orthorhombic CsB3H8 (cesium octahydridotriborate) (space group Cmcm), neutral H_i defect, pure-element reservoirs, 72-atom supercell
functional: DFT-PBEsol
formation enthalpy: 2.17 eV

rhombohedral Sc7NiI12 (space group R-3), neutral I_Sc defect (6-fold site), pure-element reservoirs, 40-atom supercell
functional: DFT-r2SCAN
formation enthalpy: 2.34 eV